TaNbN2 (P-6m2), ion: Cu, by: interstitial / the learned potential PET-MAD (on structures that it relaxed and DFT didn't) / migration barrier for interstitial Cu, by a learned potential 3.05 eV / migration barrier for interstitial Cu in all three directions, by a learned potential 4.53 eV
orthorhombic TaWCN (Pmm2), ion: Cu, by: interstitial / the learned potential PET-MAD (on structures that it relaxed and DFT didn't) / migration barrier for interstitial Cu, by a learned potential 2.27 eV / migration barrier for interstitial Cu in all three directions, by a learned potential 4.27 eV